crystal	symmetry	case	theory	remark	result	experiment
B2 AlCo	Pm-3m	-	SevenNet-0 (machine-learned potential)	-	volume 12 Å³/atom	-
Ca3WO6 (tricalcium tungstate)	R-3	+2% (0001) biaxial strain, out-of-plane dimension fixed	HSE06@PBE	-	calculated smallest direct gap 5.122 eV	-
Na2SnWO6	R-3	-	r2SCAN meta-GGA	-	hole mass (harmonic mean over directions) 3.132 m_e	-
Sc4InN5	Immm	biaxially strained by +1.5% in the (001) plane	r2SCAN meta-GGA	-	energy relative to the unstrained cell 7.028 meV/atom; mean in-plane stress, positive in tension 6.638 GPa	-
TaMoCo3Ni3	Pm	-0.75% biaxial strain in the (001) plane	PET-OMat-S (machine-learned potential)	-	energy relative to the unstrained cell 1.904 meV/atom; mean in-plane stress, positive in tension -3.312 GPa	-
Bi2Se3 (bismuth selenide)	Pnma	biaxially strained by -0.8% in the (010) plane	GFN1-xTB (tight binding)	-	energy relative to the unstrained cell 0.969 meV/atom; mean in-plane stress, positive in tension -0.769 GPa	-
GeBi2Sb2Te7	P3m1	biaxially strained by -0.8% in the (0001) plane	rev-vdW-DF2	-	volume 32 Å³/atom	-
SnGe2Si3N8	Pm	-	DFT (PBEsol)	doubtful	hole mass (harmonic mean over directions) 1.580 m_e	-
Ta2VNb3C6	C2/m	-	r2SCAN meta-GGA	-	lattice constant a 13.68 Å; lattice constant b 3.135 Å; lattice constant c 6.263 Å; density 9.696 g/cm³; mean distance to the nearest neighbour 2.184 Å; β of the conventional cell 103.1 °	-
GaN (gallium nitride)	-	sheet	PBE+D3(BJ)	without LO-TO splitting	highest zone-center phonon 755 cm-1	-
Cd2SSe	R3m	+5.4% shear strain between [11-20] and [0001]	Stillinger-Weber (force field)	-	energy relative to the unstrained cell 7.960 meV/atom; shear stress 1.796 GPa	-
SnSiC2	P-4m2	biaxially strained by -0.5% in the (100) plane	DFT (PBEsol)	-	lattice constant c 4.695 Å; density 5.548 g/cm³; mean distance to the nearest neighbour 1.976 Å; shortest distance from Si to its first shell of neighbours 1.919 Å; longest distance from Si to its first shell of neighbours 1.926 Å; strain normal to the (100) plane 0.220 %	-
FeCoPd2	F-43m	-	DFT (PBE)	-	density 9.835 g/cm³; mean distance to the nearest neighbour 2.619 Å; lattice constant a 6.048 Å; mean distance from the Pd site to its 8 nearest neighbours 2.619 Å	-
HfZr2VN4	Pmm2	spins alternating (010) planes	DFT (PBE)	-	volume 11 Å³/atom	-
SnGeO4	Immm	-	DFT (PBE)	-	volume 11 Å³/atom	-
GeSi3C3Sn	P3m1	at p = 1.5 GPa	rev-vdW-DF2	-	volume 14 Å³/atom	-
La2SbBi	R-3m	-	r2SCAN meta-GGA	doubtful: it includes the strain energy of another functional's geometry	formation energy -1.4 eV/atom	-
PbGeP2	P3m1	-	PET-OMAD-S+D3(BJ) (machine-learned potential)	-	lowest optical phonon at the zone centre (negative if imaginary) 30.50 cm⁻¹	-
GaP (gallium phosphide)	R-3m	-	DFT (PBE)	-	shear modulus (Hill average) 50.01 GPa; Young's modulus (Hill average) 121.0 GPa; energy relative to the zinc blende structure 129.3 meV/atom; Poisson's ratio (Hill average) 0.210; Vickers hardness (empirical estimate) 7.552 GPa	GaP (F-43m): shear modulus 56.5 GPa, Young's modulus 142 GPa, Poisson's ratio 0.31 (single crystal); GaP (zincblende, F-43m): Knoop hardness 945 kgf/mm²
PbAl2HfO6	P4/mmm	-	DFT (PBEsol)	doubtful	hole mass (harmonic mean over directions) 0.458 m_e	-
Ga3PAs2	P3m1	-	PET-OMat-S (machine-learned potential)	-	volume 23 Å³/atom	-
HfZrSnSe6	-	sheet, in-plane εxx = εyy = +3%	DFT (PBEsol)	-	calculated band gap 0.5 eV	-
LaFe2TiO6	P3m1	-	r2SCAN+rVV10	-	density of states within about 0.2 eV of the Fermi level 0.202 states/eV per atom; spin polarisation near the Fermi level -100 %; largest spin moment on one atom 3.911 μB	-
LiFeP	P4/nmm	-	SevenNet-0 (machine-learned potential)	-	volume 14 Å³/atom	-